Computed values

CuIr3Ce2 (space group R-3m, No. 166) by DFT (r2SCAN) => average interband dielectric loss factor ε″ over the 800–2500 nm band 64
La2Au3Si3 (space group Pmmn) by DFT (r2SCAN) => average interband dielectric loss factor ε″ over the 800–2500 nm band 27